formula & space group & system & theory & average DOS within approximately ±0.4 eV of the Fermi level [states/eV per atom] \\
\hline
LaScAl2 & Fm-3m & neutral Sc-on-La antisite, 64-atom cell & HSE12 & 0.319 \\
cobalt zirconium silicide (Co2ZrSi2) & I4/mmm & Be at the Co position (BeCo), sublattice concentration 1/10 & TM & 0.544 \\
hafnium germanide (HfGe2) & C2/c & Zr at the Hf position (ZrHf), sublattice concentration 1/10 & optPBE-vdW & 0.289 \\
theta-TaN & P-6m2 & Pd substituting for Ta, 25% Pd & r²SCAN & 0.302 \\